{"compound": "the reaction Mo(NH)Br3* → MoNBr3* + H* on Mo/N-terminated β-Mo2N(001)", "method": "rev-vdW-DF2", "N-H bond length in the transition state (breaking bond) [Å]": 1.41, "magnitude of the TS imaginary frequency with the slab atoms held fixed [cm^-1]": 1345, "net charge on the adsorbate at the saddle point (Bader partitioning) [e]": -1.31, "ZPE correction to E_a,fwd [eV]": -0.16}
{"compound": "reaction Ta(N(CH3)2)(NH)* → Ta(HN(CH3)2)N* on N-terminated ε-TaN(10-11)", "method": "rev-vdW-DF2", "N-H bond length in the transition state (breaking bond) [Å]": 1.30, "N-H separation at the saddle point for the nascent bond [Å]": 1.37, "magnitude of the TS imaginary frequency with the slab atoms held fixed [cm^-1]": 1419, "net charge on the adsorbate at the saddle point (Bader partitioning) [e]": 0.03, "ZPE correction to E_a,fwd [eV]": -0.11}
{"compound": "bond scission of adsorbed HN(CH3)2 that gives N(CH3)2* and H* on molybdenum (321)", "method": "rev-vdW-DF2", "N-H bond length in the transition state (breaking bond) [Å]": 1.37, "magnitude of the TS imaginary frequency with the slab atoms held fixed [cm^-1]": 1215, "net charge on the adsorbate at the saddle point (Bader partitioning) [e]": -0.30, "ZPE correction to E_a,fwd [eV]": -0.19}
{"compound": "bond-breaking step that turns adsorbed (CH3)2NNH2 into adsorbed CH3N(CH3)NH plus hydrogen adatom on N/Ti-terminated TiN(100)", "method": "rev-vdW-DF2", "N-H bond length in the transition state (breaking bond) [Å]": 1.47, "magnitude of the TS imaginary frequency with the slab atoms held fixed [cm^-1]": 221, "net charge on the adsorbate at the saddle point (Bader partitioning) [e]": -0.16, "ZPE correction to E_a,fwd [eV]": -0.15}